Compound & System & Method & Remark & Result \\
\hline
the reaction Pt(CH3)3(Cp)* → Pt(cyclo[CCHCHCHCH])(CH3)3* + H* on Si-terminated PtSi(011) (axes b < a < c) precovered with 2.5 H per nm² & 1.58 nm² cell & rev-vdW-DF2 & this method missed its lab check on clean surfaces' barriers; any barrier to entering the layer is left out & apparent activation barrier, referenced to the gas-phase reactant -0.21 eV \\
reaction Rh(CH2CHCHCH2)(Cp)* → Rh(cyclo[CCHCHCHCH])(CH2CHCHCH2)* + H* on Rh(111) precovered with 5.7 NH per nm² & supercell area of 1.57 nm² & rev-vdW-DF2 & this method missed its lab check on clean surfaces' barriers & apparent activation barrier, referenced to the gas-phase reactant -0.59 eV; E$_{TS}$(covered) − E$_{TS}$(clean), both relative to the gas phase 1.70 eV \\
dissociation of adsorbed HCHO into adsorbed HCO and H on N(CH$_{3}$)$_{2}$-precovered Mo(110) (4.5 N(CH$_{3}$)$_{2}$ per nm²) & supercell area of 1.12 nm² & r²SCAN+rVV10//rev-vdW-DF2 & the same calculation in rev-vdW-DF2 missed its lab check on clean surfaces' barriers; the layer rearranges into a higher form than its reference, and a lower one may exist; any barrier to entering the layer is left out & apparent activation barrier, referenced to the gas-phase reactant -1.60 eV \\
reaction chd* → cyclo[CH2CHCHCHCHCH]* + H* on Ru(0001) precovered with 1.9 (Cp) per nm² & 1.59 nm² cell, chd: 1,3-cyclohexadiene & RPBE//rev-vdW-DF2 & any barrier to entering the layer is left out & apparent activation barrier, referenced to the gas-phase reactant 0.14 eV \\
reaction Ti(N(CH3)2)2Cl2* → Ti(N(CH3)2)Cl2* + N(CH3)2* on Si-terminated C54-TiSi2(111) precovered with 7.3 CH3 per nm² & supercell area of 1.36 nm² & rev-vdW-DF2 & this method missed its lab check on clean surfaces' barriers; the layer has a lower arrangement that the search missed; the surface itself rearranges; counts from the reactant's rearranged layer; the top may be too high, as its layer is in a higher form than the reactant's; may include a further rebuilding of the surface; a lower path, on which other bonds change too, may exist & apparent activation barrier, referenced to the gas-phase reactant 2.84 eV \\
reaction NiCp(NO)* → Ni(cyclo[CCHCHCHCH])(NO)* + H* on Al/Ni-terminated NiAl(110) precovered with 10.7 H per nm² & supercell area of 0.94 nm² & RPBE//rev-vdW-DF2 & the barrier may be too high, as the path starts above the reactants' lowest state; the layer rearranges into a higher form than its reference, and a lower one may exist & apparent activation barrier, referenced to the gas-phase reactant 2.10 eV; E$_{TS}$(covered) − E$_{TS}$(clean), both relative to the gas phase 0.80 eV \\
splitting of adsorbed SiHCl$_{3}$ into adsorbed SiHCl$_{2}$ and one Cl adatom on the Si-terminated (112) face of tetragonal MoSi$_{2}$ precovered with chlorine at an areal density of 8.1 atoms/nm² & supercell area of 1.24 nm² & rev-vdW-DF2 & this method missed its lab check on clean surfaces' barriers; the layer has a lower arrangement that the search missed; the surface itself rearranges; the layer rearranges into a higher form than its reference, and a lower one may exist; may include a further rebuilding of the surface & apparent activation barrier, referenced to the gas-phase reactant 2.33 eV \\
decomposition of adsorbed TaI$_{5}$ to adsorbed TaI$_{4}$ and adsorbed I on silicon-terminated TaSi$_{2}$(10$\bar{1}$2) with 11.8 preadsorbed silicon atoms per square nanometer & supercell area of 1.53 nm² & r²SCAN+rVV10//rev-vdW-DF2 & the same calculation in rev-vdW-DF2 missed its lab check on clean surfaces' barriers; the saddle has no imaginary mode on a rigid slab & apparent activation barrier, referenced to the gas-phase reactant -2.11 eV \\
the reaction Si2H6* → SiH3SiH2* + H* on Ni/Si-terminated NiSi(111) precovered with 1.9 (EtCp) per nm² & 1.54 nm² cell & RPBE//rev-vdW-DF2 & any barrier to entering the layer is left out & apparent activation barrier, referenced to the gas-phase reactant 0.56 eV \\
the reaction IrCl(CO)3* → IrCl(CO)2* + CO* on Al/Ir-terminated IrAl(110) precovered with 2.0 CH3CH(CH2)CH3 per nm² & 1.02 nm² cell & r²SCAN+rVV10//rev-vdW-DF2 & the same calculation in rev-vdW-DF2 missed its lab check on clean surfaces' barriers; further bonds break past the saddle & apparent activation barrier, referenced to the gas-phase reactant -3.52 eV \\
dissociation of adsorbed SiH$_{3}$Cl into adsorbed SiH$_{3}$ and Cl on the F-covered, Si-terminated NbSi$_{2}$(10$\bar{1}$2) surface (16.3 F nm⁻²) & supercell area of 1.53 nm² & RPBE//rev-vdW-DF2 & the layer has a lower arrangement that the search missed; the barrier may be too high, as the path starts above the reactants' lowest state; the saddle has no imaginary mode on a rigid slab; the surface itself rearranges; the layer rearranges into a higher form than its reference, and a lower one may exist; may include a further rebuilding of the surface & apparent activation barrier, referenced to the gas-phase reactant 4.69 eV \\
the reaction Ir(CH2CHCH2)(CO)3* → Ir(CH2CHCH)(CO)3* + H* on Ir(111) precovered with 5.6 NH per nm² & 1.61 nm² cell & r²SCAN+rVV10//rev-vdW-DF2 & the same calculation in rev-vdW-DF2 missed its lab check on clean surfaces' barriers; the layer has a lower arrangement that the search missed; the barrier may be far too high, as the path may not begin at the reactant's lowest pose; the layer rearranges into a higher form than its reference, and a lower one may exist; the search may have missed a lower arrangement of the layer & apparent activation barrier, referenced to the gas-phase reactant -2.76 eV \\